Computed values

1. wurtzite AlN (space group P63mc), Ga on Al's site next to Mg on Al's site, charge -1: DFT (r2SCAN) Bader charge of one Al atom 3.8 Å from the defect center 2.41 e, average Bader charge of 2 Al atoms 4.4 Å from the defect center 2.41 e
2. amorphous Al2O3 between TaN(001) electrodes, Al atom (bonded to 6 O at 1.85 to 2.18 Å; 3.8 Å into the amorphous Al2O3 from the electrode's outer plane) in a stack: DFT (r2SCAN) (remark: one small model of the interface; the stack has a lower, rebuilt form) ground-state Bader charge of Al 2.60 e, number of extra electrons on the core-ionised atom in bands within approximately 1 eV of the Fermi level 0.00
3. bare (010) surface of NiSi (space group Pnma, b < a and b < c), Al atom (bonded to C and 2 Cl, and to Si of the surface) of intact adsorbed AlMeCl2, adsorption density 0.89 nm⁻²: r2SCAN on r2SCAN+rVV10 geometries (remark: the thin slab distorts; the surface is metastable, as it has a lower form; at best metastable, as a reacted form is lower) ground-state Bader charge of Al 2.17 e, Bader charge of Al with the core hole (hole charge included) 1.46 e, Bader electrons gained by the adsorbate upon core-hole creation (overestimates the charge transfer) 1.36
4. clean Al(111), surface Al atom (bonded to 6 Al, and to Cl of the adsorbate; 0.4 Å above the adsorbate-free surface's top heavy atom; one of 2 alike) beside reacted Cl2 (split into 2 × Cl (on Al)), adsorption density 0.91 nm⁻²: r2SCAN on r2SCAN+rVV10 geometries (remark: other products may be lower) ground-state Bader charge of Al 0.85 e, Bader charge of Al with the core hole (hole charge included) -0.36 e
5. clean (0001)-oriented α-Al₂O₃ surface, surface Al atom (bonded to 3 O, and to Cl of the adsorbate; 0.5 Å above the adsorbate-free surface's top heavy atom; one of 2 alike) beside reacted SiCl2 (split into Si (on O) and 2 × Cl (on Al)), adsorption density 0.73 nm⁻²: r2SCAN on r2SCAN+rVV10 geometries (remark: other products may be lower) ground-state Bader charge of Al 2.46 e, Bader charge of Al with the core hole (hole charge included) 2.88 e
6. hydroxylated wurtzite ZnO(0001) (5.6 bridging OH/nm²), Al atom (in C4H10AlO; bonded to O and C, and to 2 O of the surface) of the adsorbed product of the step O-H* + AlMe2(OiPr) → O-AlMe(OiPr)* + CH4, adsorption density 0.92 nm⁻²: r2SCAN on r2SCAN+rVV10 geometries (remark: the slab has an unscreened polarization field; the product may have lower forms) ground-state Bader charge of Al 2.42 e, Bader charge of Al with the core hole (hole charge included) 2.75 e, Bader electrons gained by the adsorbate upon core-hole creation (overestimates the charge transfer) 0.33
7. cubic zinc sulfide, Al-on-Zn substitution neighboring a Na-on-Zn substitution (Al_Zn–Na_Zn), charge 0, atom: Al with 4 S at 2.22 to 2.29 Å, part of the defect: DFT (r2SCAN) ground-state Bader charge of Al 2.28 e
8. bare Ir(111), Al atom (bonded to H and 2 C) of intact adsorbed AlHMe2, coverage 0.98 per nm²: r2SCAN on r2SCAN+rVV10 geometries (remark: at best metastable, as a reacted form is lower; a charge-transfer final state, so the main line may lie higher) Bader charge of Al with the core hole (hole charge included) 1.88 e, Bader electrons gained by the adsorbate upon core-hole creation (overestimates the charge transfer) 0.76
9. OH-terminated m-ZrO₂(1̄11) (4.5 bridging OH nm⁻²), Al atom (bonded to O and 2 C, and to O of the surface) of intact adsorbed AlMe2(OiPr), adsorption density 0.75 nm⁻²: r2SCAN on r2SCAN+rVV10 geometries (remark: a bond of the surface opens) ground-state Bader charge of Al 2.39 e, Bader charge of Al with the core hole (hole charge included) 2.61 e, Bader electrons gained by the adsorbate upon core-hole creation (overestimates the charge transfer) 0.22
10. rhombohedral lanthanum aluminate (space group R3̄c, #167), oxygen divacancy (Va_O–Va_O), charge +2, atom: Al with 4 O at 1.83 to 1.91 Å, 1.9 Å from the defect: DFT (r2SCAN) (remark: the vacancy's electrons may be shared out unevenly) ground-state Bader charge of Al 1.48 e, Bader charge difference Δq of Al (defective minus pristine crystal) -1.04 e
11. surface-fluorinated (1̄11)-oriented monoclinic HfO₂ (fluorine areal density 18.3 nm⁻²), Al atom (in CH3Al; bonded to C, and to 3 F of the surface) of reacted AlHMe2 (split into CH3Al (on F) and CH4 (with no bond to the surface)), adsorption density 0.76 nm⁻²: r2SCAN on r2SCAN+rVV10 geometries (remark: the surface is metastable, as it has a lower form; other products may be lower) ground-state Bader charge of Al 2.43 e, Bader charge of Al with the core hole (hole charge included) 2.78 e, Bader electrons gained by the adsorbate upon core-hole creation (overestimates the charge transfer) 0.26
12. amorphous Al₂O₃ sandwiched between TiN(001) electrodes with 5.2 additional O atoms/nm², added Al atom (bonded to 6 O at 1.89 to 2.11 Å; 2.1 Å into the amorphous Al2O3 from the electrode's outer plane) at Al on N's site (2.1 Å into the amorphous Al2O3 from the electrode's outer plane) in a stack: DFT (r2SCAN) (remark: one small model of the interface; the stack has a lower, rebuilt form; includes a wider rearrangement of the stack; atoms move off their sites) ground-state Bader charge of Al 2.59 e, number of extra electrons on the core-ionised atom in bands within approximately 1 eV of the Fermi level 0.02
13. rutile germanium dioxide, Al-on-Ge substitution neighboring an As-on-Ge substitution (Al_Ge–As_Ge), charge 0, atom: Al with 6 O at 1.87 to 1.91 Å, part of the defect: DFT (r2SCAN) ground-state Bader charge of Al 2.54 e
14. Mo(110)/amorphous Al₂O₃/Mo(110) stack, Al atom (bonded to 5 O at 1.79 to 2.04 Å; 4.8 Å into the amorphous Al2O3 from the electrode's outer plane) in a stack: DFT (r2SCAN) (remark: one small model of the interface; the stack has a lower, rebuilt form) ground-state Bader charge of Al 2.59 e, number of extra electrons on the core-ionised atom in bands within approximately 1 eV of the Fermi level 0.01
15. clean W(110), Al atom (in C2H6Al; bonded to 2 C, and to 4 W of the surface) of the adsorbed product of the step AlHMe2 → AlMe2* + H*, adsorption density 0.88 nm⁻²: r2SCAN on r2SCAN+rVV10 geometries (remark: the product may have lower forms) ground-state Bader charge of Al 1.77 e, Bader charge of Al with the core hole (hole charge included) 0.84 e, Bader electrons gained by the adsorbate upon core-hole creation (overestimates the charge transfer) 1.63